Calculated properties

## rhombohedral lead zinc fluoride PbZnF₆ (R-3)
AFQMC on cohesion (with the RPA's size correction) results
E_coh (AFQMC): 3.52 eV/atom
fraction of the cohesive energy due to electron correlation: 37 %

## wolframite-type scandium tantalate (P2/c)
PBE results
crystallographic density D_x: 6.73 g/cm3
E_hull (compound itself excluded from the hull): -54 meV atom⁻¹
cohesion energy: 7.31 eV/atom

## orthorhombic ferric vanadate (Cmmm)
r2SCAN+U results
energetic preference for ferromagnetism over the lowest-lying alternative ordering: -202 meV per magnetic atom

## Cs2Pb2O5 (C2/m)
r2SCAN results
weight fraction released as O₂ in the first step: 0.9 %

## hexagonal Eu₂Ni₃Ir intermetallic (P6₃/mmc)
the learned potential PET-OMATPES, at its own relaxed structure and not DFT's results
MLFF-relaxed volume: 16.44 Å3/atom
ML-potential formation energy at its own relaxed geometry: -0.285 eV/atom
energy above the convex hull after relaxation with a machine-learned potential alone: 5 meV atom⁻¹

## trigonal yttrium chromium oxide YCr₂O₆ (P-31m)
r2SCAN+U results
theoretical E_gap: 0.0 eV

## rhombohedral HfVAl intermetallic (R-3m)
r2SCAN results
crystallographic density D_x: 8.33 g/cm3
cohesion energy: 5.17 eV/atom
electronic density of states at the Fermi level N(E_F): 0.77 per eV per atom

## cubic manganese rhodium sulfide MnRh₂S₄ (Fd-3m)
r2SCAN+rVV10 results
magnetization M: 0.0 μB per atom